First-principles data

With DFT-PBEsol, we obtain for monoclinic Ga$_3$Au$_2$Pt (C2, no. 5) a mean distance from Au to its 8 nearest neighbours of 2.750 Å and a mean distance from Pt to its 8 nearest neighbours of 2.697 Å.